DFT results

We ran ωB97X-D3(BJ) on gaseous GaH3(OH2)⁺ (doublet, cation of: aquatrihydridogallium) and found that its highest Hirshfeld spin population on one lone H on the central Ga is 0.34 and its Hirshfeld spin population on the aqua ligand is 0.02.